First-principles data

nonpolar orthorhombic Pbcn polymorph of HfO2 in which Y occupies 3.12% of the metal positions and H occupies 1.56% of the anion positions, zero stress, one Hf31YO63H special quasirandom structure (SQS) by HSE06 on r²SCAN+rVV10 geometries (remark: not checked against measurements) => highest occupied state relative to that of the ferroelectric Pca2_1 phase (anion alignment) -0.34 eV, CBM relative to the polar Pca21 phase's CBM, anion-aligned 0.12 eV